Simulation summary

We ran ωB97M-V/SMD//B3LYP-D4 on the third intermediate in the aqueous cleavage of the Si-N bond of Si(NH2)2F-N(SiH3)2 (a cluster model of silicon nitride) by HO2⁻ (keeping its O-O bond) (3 further explicit waters, etchant at 1 mol/L, associative path; at this point: adduct) and found that its Si-N Wiberg bond order (bond to the leaving group) is 0.58, its intrinsic atomic orbital charge on the central Si is 1.78 e and its intrinsic atomic orbital charge on the leaving N is -1.32 e.
We ran ωB97M-V/SMD//B3LYP-D4 on the second transition state in the aqueous cleavage of the Si-N bond of Si(NHSiH3)(OH)2-NHSiH3 (a cluster model of silicon nitride) by H2PO4⁻ (3 further explicit waters, etchant at 1 mol/L, associative path; at this point: Si-N breaks) and found that its Si-N Wiberg bond order (bond to the leaving group) is 0.12, its intrinsic atomic orbital charge on the central Si is 1.85 e and its intrinsic atomic orbital charge on the leaving N is -1.00 e.
We ran ωB97M-V/SMD//B3LYP-D4 on the fourth transition state in the aqueous cleavage of the Si-N bond of Si(NH2)(OH)2-NH2 (a cluster model of silicon nitride) by HF with H3PO4 (3 further explicit waters, etchant at 1 mol/L, its parts already together, associative path; at this point: Si-N breaks) and found that its Si-N Wiberg bond order (bond to the leaving group) is 0.07, its intrinsic atomic orbital charge on the central Si is 1.97 e and its intrinsic atomic orbital charge on the leaving N is -0.86 e.
When the second saddle point on the path by which water, aided by NH3, cleaves the Si–N bond of the silicon nitride model compound Si(NHSiH3)(NH2)2-NH2 in aqueous solution (3 further explicit waters, etchant at 1 mol/L, associative path; at this point: H transfer) is calculated with ωB97M-V/SMD//B3LYP-D4, the Si-N Wiberg bond order (bond to the leaving group) is 0.60, the intrinsic atomic orbital charge on the central Si is 1.71 e and the intrinsic atomic orbital charge on the leaving N is -0.99 e.